First-principles data

second transition state in the aqueous cleavage of the Si-N bond of SiCl(OH)2-NHSiH3 (a cluster model of nitride with leftover Cl) by HF, 3 further explicit waters, etchant at 1 mol/L, associative path; at this point: H transfer by B3LYP-D4/C-PCM → distance between the central Si and the leaving N 1.791 Å, modulus of the imaginary frequency ω_i 928 cm-1
amorphous In-Zn oxide (In:Zn = 1:5), Zn atom (with a share of the trapped electrons; neighbours O at 1.93, 2.01 and 2.13 Å; nearest metal Zn at 2.66 Å; 1.6 Å from the defect) at an O vacancy (charge 0; the missing O was bonded to 1 In and 3 Zn; nearest metals Zn at 1.6 Å, Zn at 1.7 Å, In at 2.2 Å, Zn at 2.6 Å and Zn at 3.1 Å) by DFT-r2SCAN (remark: a learned potential made the glass) → defect-induced increase in the s-electron population of the atom's sphere 0.06
4H-SiC (space group P6₃mc), pair made of F in an interstitial position and As at the Si position, minimum-energy configuration at every charge state by DFT-HSE06 (remark: not checked against measurements) → lowest principal elastic dipole moment at charge 0 (positive sign: defect expands the lattice) 13.9 eV, P_2 (q = 0), elastic dipole tensor eigenvalue with P_1 ≤ P_2 ≤ P_3 (positive for expansion) 15.2 eV, maximum eigenvalue of the elastic dipole tensor P_ij for q = 0 (positive = expansive) 15.8 eV
clean Cu₂O(111) surface, ordered monolayer of the sulfonic acid C6H6O3S (R-SO3H → RSO3* + H*, R = phenyl, H* on a surface anion), 4.84 molecules/nm², 3 per cell by BEEF-vdW on rev-vdW-DF2 geometries (remark: not checked against measurements; a non-stoichiometric surface may be more stable; not every molecule is bonded to the surface; protons moved, so the layer isn't quite the equation's product; includes a rearrangement of the surface) → reaction energy per molecule relative to the uncoated surface and gas-phase molecules (negative = favorable) -1.35 eV